Simulation summary

1. α-cristobalite SiO2(101) slab bearing 4.9 single silanols (≡Si-OH) per square nanometer of surface, band of the O-H stretch of weakly hydrogen-bonded OH bonded to Si (one mode per cell) at the reacting site after the step O-HfCl3* + H2Se → O-HfCl2(SeH)* + HCl (earlier: HfCl4 binds at O-H and loses Cl as HCl), 1.6 nm² cell: r2SCAN+rVV10 (remark: the product may have lower forms) mean length of the stretching bonds 0.980 Å, Cartesian force constant between the bond's two atoms (along the bond) 40.0 eV/Å², hydrogen-bond length from H to Se 2.34 Å